Computed values

Formula	System	Method	Remark	Result
dangling bond on a Ga atom bonded to three N, with S added, near the interface of Si$_{3}$N$_{4}$ on the polar orientations of GaN	0.6 Å from the Si$_{3}$N$_{4}$/Ga-face GaN(0001) interface (interface 1), on the GaN side	TASK	one site in one model; a metastable level in HSE06; a lower structure may be missing; the passivant also bonds to other atoms; its rebonding leaves an atom further out short of a bond; the same calculation in HSE06 missed its lab check	transition level above valence band of GaN (+1/0) 1.36 eV
N substituting for O near the SiO$_{2}$/GaN interfaces on both polar faces	1.3 Å from the Ga-face GaN (0001) interface (interface 1) into the amorphous SiO$_{2}$, bonded to 1 Ga + 1 Si	TASK	one site in one model; a metastable level in HSE06; includes a wider rearrangement of the stack; not converged with the cell's size; the same calculation in HSE06 missed its lab check	transition level above valence band of GaN (+3/+2) 1.09 eV